Computed values

non-crystalline InGaZnO4 formed by cooling at 270 kelvin per picosecond, O atom (bonded to 2 In, 1 Ga and 1 Zn; 3.77 Å from the defect) at an O vacancy (charge +2; the missing O was bonded to 1 In, 1 Ga and 1 Zn; nearest metals Ga at 1.7 Å, Zn at 2.4 Å, In at 2.9 Å, Zn at 3.1 Å and In at 3.6 Å)
functional: r²SCAN
remark: such values missed their lab check; a learned potential made the glass; the structure isn't a minimum in HSE06
quadrupole coupling C_Q of ¹⁷O: 2.08 MHz
field-gradient asymmetry η: 0.29